Computed values

[DFT-PBEsol] Cr₃Si₄ (#139): density of states within about 0.4 eV of the Fermi level = 0.387 states/eV per atom
[DFT-PBEsol] ZrRhGa(101̄0) slab (#189), 18.7-Å-thick slab: surface energy = 2.18 J/m²
[DFT-HSE06] MgSiPAs (#24), Te on the As site, 1/10 substitution (remark: doubtful: it includes the strain energy of another functional's geometry): substitution energy = 1.37 eV
[DFT-r2SCAN] LaAg₂Sn (#194), Ge on the Sn site, 1/8 substitution: lattice constant a = 4.788 Å, lattice constant c = 9.656 Å, mean distance from the doped site to its 6 nearest neighbours = 2.822 Å, change in volume per atom = -0.834 %
[PET-OMat-S (machine-learned potential)] CuBS₂ (#122), Au on the Cu site, 1/8 substitution: substitution energy = 1.37 eV
[HISS] K₂CuCoH₆, (112̄0)-oriented slab, film thickness ~11 Å, plane indexed on the ordered lattice, Br replacing the outermost H atoms: electron affinity = 4.70 eV
[DFT-r2SCAN] CaNi₄Si₂(001) slab (#136), 5.4-Å-thick slab: surface energy = 1.89 J/m²
[HISS] Hf₂Mo₄CN₅ (#5): density of states within about 0.4 eV of the Fermi level = 0.286 states/eV per atom
[r2SCAN+rVV10] Sr₃BSbO₃ (#194), Bi on the Sb site, 1/6 substitution: substitution energy = 0.39 eV
[DFT-HSE06] Sn₄GeTe₅ (#79): volume = 31.4 Å³ per atom
[MACE-MPA-0 (machine-learned potential)] TiMnCoGe (#216): volume = 12.5 Å³ per atom
[DFT-PBEsol] β-tungsten monoboride, C on the B site, 1/14 substitution: substitution energy = 2.72 eV
[DFT-PBEsol] Ga₄B₄P₅TeSb₂ (#1), distant pair (remark: doubtful): calculated widest gap near the Fermi level = 0.375 eV
[DFT-r2SCAN] Sc₆S₂Se (#12): volume = 20.1 Å³ per atom
[DFT-HSE06] BiRu3O6 (R3), neutral O vacancy (4-fold site), 30-atom cell: density of states within about 0.4 eV of the Fermi level = 0.392 states/eV per atom
[DFT-r2SCAN] In₃AlSb₄ (#8), P on the Sb site (site 6 of 8), 1/16 substitution: substitution energy = -0.05 eV
[DFT-r2SCAN] MgLa9Sn2 (P4/mmm), neutral La vacancy (site 4 of 4), 24-atom cell: density of states within about 0.4 eV of the Fermi level = 1.231 states/eV per atom
[HISS] FeCoHfSi₂(100) slab (#119), 7.5-Å-thick slab: calculated band gap = 0.00 eV
[SOGGA] BaAg(010) slab (#62), 9.7-Å-thick slab: density of states within about 0.2 eV of the Fermi level = 0.738 states/eV per atom
[GW (G0W0 from PBE)] Cd5Zn3Se8 (Cm), neutral Cd-on-Zn antisite (site 1 of 3), 32-atom cell: calculated widest gap near the Fermi level = 1.339 eV, calculated gap between filled and empty levels = 1.339 eV
[DFT-PBEsol] TiNbCAs (#164), neutral Nb-on-As antisite defect, supercell of 32 atoms: density of states within about 0.4 eV of the Fermi level = 0.377 states/eV per atom
[DFT-r2SCAN] Ta₂Nb₂Ru (#139), Sc on the Ta site, 1/10 substitution: substitution energy = 0.12 eV
[HISS+SOC] Sb₂SeTe₂ (#2), two-dimensional crystal, 2-layer slab: electron affinity = 4.70 eV
[SCAN0] Cs₂MoOBr₅ (#107), N on the O site, 1/4 substitution: calculated gap between filled and empty levels = 2.623 eV, net spin moment of the cell = 3 μB, largest spin moment on one atom = 0.939 μB
[MACE-MPA-0 (machine-learned potential)] Ru4FeAl5 (P4/mmm): formation energy = -0.60 eV per atom
[EAM (force field)] Ti2Cu3Al (Cmmm), (100) surface, 6.2 Å film: surface energy = 1.44 J/m²
[r2SCAN+SOC] CaHf₃N₄ (#194), neutral N self-interstitial, supercell of 48 atoms: density of states within about 0.4 eV of the Fermi level = 0.206 states/eV per atom
[PET-OMat-S (machine-learned potential)] SnGe₃RuP₄ (#1): volume = 19.6 Å³ per atom
[EAM (force field)] Pt₅NiCu₄ (#123): elastic constant C44 = 83.03 GPa, Poisson's ratio (Hill average) = 0.376, longitudinal speed of sound in a polycrystal = 4.007 km/s, transverse speed of sound in a polycrystal = 1.784 km/s, elastic Debye temperature = 256.6 K
[DFT-PBEsol] Ti₂TaNb₃Mn₆ (#107): density = 9.090 g/cm³, mean distance to the nearest neighbour = 2.590 Å, lattice constant a = 4.243 Å, lattice constant c = 17.96 Å, mean distance from Nb to its 8 nearest neighbours = 2.602 Å, mean distance from Ta to its 8 nearest neighbours = 2.602 Å
[DFT-PBEsol] CaAu2GaAl (P4/nmm), neutral Al vacancy, 30-atom cell: density of states within about 0.4 eV of the Fermi level = 0.438 states/eV per atom
[MACE-MPA-0 (machine-learned potential)] Cu₂CdSnS₂Se₂ (#5), Pb on the Sn site, 1/4 substitution: substitution energy = 0.73 eV